Simulation summary

[Boltzmann transport in two models of scattering (r2SCAN's bands fitted to HSE06's, with spin-orbit coupling)] Na2ZnSn3 in Cm, temperature: 300, bands: hse06, doping: 20: two-signed Seebeck coefficient at 300 K = 6 μV/K